- clean RuAl(110) surface, intact adsorbed HNEtMe, surface coverage 1.00 nm⁻²: r²SCAN on r²SCAN+rVV10 geometries work function with the adsorbate 3.60 eV
- bare TiSi2 (001) substrate (C54 phase), reacted WF6 (split into F4W (on Si and Ti), F (on Si and Ti) and F (on Ti)), surface coverage 0.64 nm⁻²: r²SCAN on r²SCAN+rVV10 geometries (remark: the thin slab distorts; the surface is metastable, as it has a lower form; other products may be lower) work function with the adsorbate 4.49 eV